crystal & symmetry & case & method & remark & result \\
\hline
Fe5Co4Ni & R-3m & +2.25% biaxial strain in the (0001) plane, other dimensions held & PBEsol & doubtful & energy relative to the unstrained cell 16.54 meV/atom \\
CsAu3O2 & P-3m1 & -2.25% biaxial strain in the (10-10) plane & GW (G0W0 from PBE) & - & calculated smallest direct gap 3.257 eV \\
rhombohedral Ga$_3$ScO$_6$ & R$\bar{3}$, #148 & 29% unlike-species pairs, R$\bar{3}$ ordering & r2SCAN & - & density 5.733 g/cm³; mean distance to the nearest neighbour 1.941 Å; lattice constant a 5.072 Å; lattice constant c 27.31 Å \\
WMoO6 & Pm & -1.5% biaxial strain in the (001) plane & PBE0@PBE & - & calculated band gap 3.46 eV \\
Ga2Al2P3As & Pm & +3.6% uniaxial strain along [100] & PBEsol & - & volume 21.3 Å³ per atom \\
hexagonal Mg2Ni & P6222 & +1.5% biaxial strain in the (10-10) plane, other dimensions held & MACE-MPA-0 (machine-learned potential) & - & energy relative to the unstrained cell 3.510 meV/atom; mean in-plane stress, positive in tension 2.094 GPa \\
ZrScInC & P-6m2 & -1% biaxial strain in the (10-10) plane & PBEsol & - & volume 17.7 Å³ per atom \\
rhombohedral B$_6$P & R$\bar{3}$m, #166 & P = 1.5 GPa & PBE & without LO-TO splitting & highest zone-center phonon 1052 cm⁻¹ \\